First-principles data

Compound & expt. & Functional & Longitudinal sound velocity vl (polycrystalline) [km/s] & Transverse sound velocity vt of the polycrystalline aggregate [km/s] & ΘD (elastic) [K] \\
\hline
zinc-blende CdO & CdO (NaCl structure, Fm-3m): Debye temperature = 255 K (diffraction, divalent-ion scattering factors, X-ray Debye-Waller factors) & SevenNet-l3i5 (machine-learned potential) & 4.509 & 1.785 & 233.6 \\